Calculated properties

A (010)-oriented surface of ordered Hg0.5Zn0.5S in Pmc2_1 (6.9-Å-thick slab) was studied in DFT-HSE06, where its ionization energy equals 6.31 eV.

A (101)-oriented surface of CaBaSb in P4/nmm (12.9-Å-thick slab) was studied in HSE12s (remark: doubtful: it includes the strain energy of another functional's geometry), where its surface energy equals 0.44 J/m2.

Within PET-OMat-S (machine-learned potential), a Sn substitutional on In (Sn_In) (7-fold site) in In7Au2Sr3 in C2/m (1 out of 21) is found to have a substitution energy of -0.02 eV.

The (100) surface of ZnSeF in C2 (17.0 Å film) was studied in HSEsol, where its electron affinity equals 4.10 eV.

Within DFT-PBEsol, SrCuZn2Ga in Imm2 is found to have a bulk modulus of 64 GPa.

Zr3Hf3Ge2P in P-62m was studied in mBEEF, where its density of states within about 0.4 eV of the Fermi level equals 0.374 states/eV per atom.

A Rh substitutional on Si (Rh_Si) (6-fold site) in Pt2Si3 in P6_3/mmc (1 out of 18) was studied in DFT-r2SCAN, where its substitution energy equals 0.35 eV.

Within DFT-r2SCAN, a neutral Cr-on-Cu antisite (next to 12 Cu) in CrCu7 in Fm-3m (32-atom cell) is found to have a density of states within about 0.4 eV of the Fermi level of 0.354 states/eV per atom, a spin polarisation near the Fermi level of -5.99 %, a net spin moment of the cell of 21.15 μB and a largest spin moment on one atom of 3.557 μB.

Within r²SCAN+rVV10, a Sb substitutional on Cr (Sb_Cr) (next to 5 Cr and 7 Ga) in Ga4Cr3 in C2/m (1 out of 18) (remark: doubtful: the cells may be in different spin or electronic states, so their differences needn't come from the stated change) is found to have a density of states within about 0.4 eV of the Fermi level of 0.527 states/eV per atom.

Within DFT-PBEsol, AmRbO2F2 in R-3m (remark: doubtful) is found to have a density of states within about 0.2 eV of the Fermi level of 0.938 states/eV per atom and a spin polarisation near the Fermi level of 100 %.

A (100)-oriented surface of IrTi2 in I4/mmm (4.6-Å-thick slab) was studied in DFT-r2SCAN, where its mean distance to the nearest neighbour equals 2.612 Å, its distance between the film's outermost nuclei equals 3.191 Å and its shortest distance between two atoms equals 2.603 Å.

Within DD-r²SCANH, SrTeO3 in P2_1/c is found to have a calculated widest gap near the Fermi level of 6.443 eV and a calculated gap between filled and empty levels of 6.443 eV.